Calculated properties

1. Ba3PtO4 (space group I4/mmm, no. 139): SOGGA11 hole mass (harmonic mean over directions) 2.962 m_e, elastic constant C11 163.1 GPa, elastic constant C12 102.8 GPa, elastic constant C13 12.79 GPa, elastic constant C33 85.45 GPa
2. RbMgAuTe2 (space group Cmme): SOGGA (remark: doubtful) hole mass (harmonic mean over directions) 0.553 m_e
3. Zn2SnSe4 (space group P-42m): DFT (PBEsol) hole mass (harmonic mean over directions) 0.194 m_e, shear modulus (Hill average) 23.33 GPa, Young's modulus (Hill average) 59.12 GPa, elastic constant C11 59.96 GPa, elastic constant C12 28.12 GPa, elastic constant C13 35.58 GPa
4. ordered PbS0.75Se0.25 (space group C2/m, no. 12): HSE06 hybrid DFT (remark: doubtful) hole mass (harmonic mean over directions) 0.142 m_e
5. ordered Al0.25In0.75S2 (space group Cm, no. 8): optPBE-vdW hole mass (harmonic mean over directions) 0.823 m_e
6. Na2PdH6 (space group Fm-3m, no. 225): DFT (PBEsol) hole mass (harmonic mean over directions) 0.937 m_e, shear modulus (Hill average) 15.84 GPa, Young's modulus (Hill average) 38.82 GPa, elastic constant C11 42.67 GPa, elastic constant C12 14.03 GPa
7. Sc3H2FBr3I3 (space group Cm, no. 8): DFT-LDA (remark: doubtful) hole mass (harmonic mean over directions) 0.906 m_e
8. MgCdZnSe3 (space group Cm): mTASK hole mass (harmonic mean over directions) 0.499 m_e